Calculated properties

V10CoNi [C2/m]
functional: DFT (r2SCAN)
mean distance from Co to its 8 nearest neighbours: 2.523 Å
mean distance from Ni to its 8 nearest neighbours: 2.534 Å

La2Co5PtAl4 [Cmmm]
functional: DFT-PBEsol
mean distance from Co to its 8 nearest neighbours: 2.540 Å

orthorhombic La₂CoNi₅Cu₄ [Cmmm]
functional: DFT (r2SCAN)
mean distance from Co to its 8 nearest neighbours: 2.496 Å